DFT results

According to r²SCAN+rVV10, the etch step (*Ge)GeF3 + HF(g) → *GeH + GeF4(g) (HF breaking the last Ge-Ge back bond; once the site has reacted with 2 HF) on Ge(111) with a single hydrogen atom chemisorbed on each first-layer germanium atom (1.25 nm² slab model) (remark: other bonds change too) has a zero-point contribution to the activation barrier measured from the adsorbed reactant of -0.15 eV and a zero-point energy correction to the TS energy with respect to the isolated reactants of -0.08 eV.
According to r²SCAN+rVV10, the etch step Cl2(g) → Cl (on a further Ge) + Cl (on a further Si), with the surface's Ge-Si parted (the first reaction of Cl2 near the Ge-Si dimer bond of (*Si)2(*SiH)GeH) on Si0.5Ge0.5(100)-(2×1), with one H on each dimer atom (at a site where one Ge atom starts bonded to H at 1.54, Si at 2.40, Si at 2.41, Si at 2.44 Å, 1.22 nm² cell) (remark: one random arrangement of the alloy) has a zero-point energy contribution to the activation energy from the adsorbed state of 0.00 eV, a ZPE correction to the transition-state energy (vs. separated reactants) of 0.01 eV, a ΔZPE_ads (before reaction) of 0.02 eV and a ΔE_ZPE for the reaction, from isolated reactants to product of 0.03 eV.
According to r²SCAN+rVV10, the reaction AsH3(g) → AsH2* + H* (dissociative adsorption) at the two atoms of the upper terrace's last dimer (bare Si and bare Si) on clean, stepped (001) surface of silicon (2×1, SB steps, rebonded edge) (lateral cell area of 4.73 nm²) (remark: the steps were kept buckled, though a level form with spins is lower in some methods) has a ZPE contribution to the surface reaction barrier Ea, referenced to the adsorbed reactant of -0.09 eV, a ZPE correction to the transition state energy, referenced to the separated reactants of -0.02 eV, a zero-point vibrational energy (ZPVE) correction to the adsorption energy of the reactant before it reacts of 0.07 eV and a change in zero-point energy from the separated reactants to the product of 0.07 eV.
According to r²SCAN+rVV10, the etch step (*N)2(*NH)SiF + H2O(g) → (*N)2SiF(OH)···*NH2 (H2O adding across the Si-N back bond (to *NH)) on β-Si3N4(0001) passivated by 6.0 NH2 and 6.0 NH per nm² (A = 1.50 nm² per surface cell) has a zero-point energy contribution to the activation energy from the adsorbed state of -0.07 eV, a ZPE correction to the transition-state energy (vs. separated reactants) of 0.01 eV, a ΔZPE_ads (before reaction) of 0.07 eV and a ΔE_ZPE for the reaction, from isolated reactants to product of 0.16 eV.
At the r²SCAN+rVV10 level, the reaction As (adatom) + Sb (top layer) → As (top layer) + Sb (adatom) (an adatom's exchange into the top layer) on clean GaSb(110) (1.58 nm² cell) shows a ZPE correction to the barrier of -0.01 eV and a ZPE(final state) − ZPE(initial state) of 0.00 eV.
According to r²SCAN+rVV10, the reaction O-H* + O-SiH(NMe2)2* → (O)2SiH(NMe2)* + HNMe2 (later ligand exchange; following O-H* + SiH(NMe2)3 → O-SiH(NMe2)2* + HNMe2; the grafted Si is bonded to one O of the surface) on amorphous SiO2 with 4.1 OH per nm² (1.45 nm² cell) (remark: one patch of a glass that a learned potential made) has a ZPE correction to the barrier of 0.06 eV and a zero-point energy correction to the reaction energy to the separated products of -0.01 eV.
At the r²SCAN+rVV10 level, the reaction N2(g) → N2* (addition to dangling bonds; one N atom bonds to each site) at two neighbouring top atoms (bare C and bare C) on 4H-SiC(000-1), otherwise H-terminated (lateral cell area of 0.98 nm²) (remark: its electronic state is in doubt) shows a ZPE contribution to the surface reaction barrier Ea, referenced to the adsorbed reactant of 0.00 eV and a ZPE correction to the transition state energy, referenced to the separated reactants of 0.01 eV.
At the r²SCAN+rVV10 level, the reaction Mg(C5H5)2(g) + H* → MgC5H5* + C5H6(g) (exchange with a surface group; the molecule's C atom bonds to the surface group's H atom, and the rest of the molecule stays on the surface) at a surface Ga atom on H-passivated GaN(0001) (3/4 ML H, 1.05 nm² supercell) (remark: crowded by its periodic images; other bonds change too) shows a ZPE contribution to the surface reaction barrier Ea, referenced to the adsorbed reactant of -0.04 eV and a ZPE correction to the transition state energy, referenced to the separated reactants of -0.04 eV.